First-principles data

Within PBE, the neutral oxygen vacancy (VO) (site 2 of 8) in ZrTi$_3$O$_8$ (zirconium titanium oxide) (Cm) (calculated in a cell of 36 atoms) (remark: doubtful) is found to have a net spin magnetisation per cell of 0.237 Bohr magnetons and a maximum local spin moment of 0.130 Bohr magnetons.

Within PBE, a neutral B vacancy in RbBe2BO3F2 (R32) (36-atom cell) is found to have a net spin magnetisation per cell of 3 Bohr magnetons and a maximum local spin moment of 0.643 Bohr magnetons.